- amorphous Si$_3$N$_4$ with surface densities of 4.3 NH$_2$ and 4.3 NH per nm², reaction N-H* + AlCl3 → N-AlCl2* + HCl, 1.16 nm² supercell: r²SCAN+rVV10 (remark: not checked against measurements; its edge-sharing tetrahedra may be unusually reactive; one patch of a glass that a learned potential made; the slab has a lower form) reaction energy to the fully separated products, referenced to the separated reactants -0.98 eV
- Si-substituted wurtzite Al$_{0.75}$Sc$_{0.25}$N (cation-site fraction 6.25%) with compensating cation vacancies (cation-site fraction 2.08%), 0 GPa, Al$_{32}$Sc$_{12}$Si$_3$N$_{48}$ quasirandom supercell, single configuration: r²SCAN+rVV10 (remark: the same calculation in HSE06 missed its lab check) calculated electronic band gap (counting any defect levels) 3.13 eV
- amorphous form of InGaZnO$_4$, O atom (bonded to 2 In and 1 Ga at 1.82 to 2.20 Å), quenched sample no. 2, free of defects: r²SCAN with semicore states (remark: such values missed their lab check; a learned potential made the glass) ¹⁷O QCC (C_Q) 4.58 MHz
- Si-I, vanadium in an interstitial position, charge +2, spin 3/2, about Td symmetry, nucleus: Si with 4 Si at 2.35 to 2.36 Å, 4.53 Å from the atom with the most spin, mean of 12 alike: HSE06 (remark: the isotropic part lacks core polarization) eigenvalue of A(²⁹Si) closest to zero 0.31 MHz, median-magnitude eigenvalue of A(²⁹Si) 0.43 MHz, largest-magnitude principal value of the ²⁹Si hyperfine tensor 0.81 MHz